DFT results

| Crystal | Symmetry | Method | Result |
|---|---|---|---|
| Nb$_{3}$N$_{2}$ (niobium nitride) | I4/mmm | r2SCAN | shear modulus 111 GPa; Young's modulus 294 GPa |
| TaPt$_{3}$ intermetallic | Pmmn | r2SCAN | bulk modulus 285 GPa |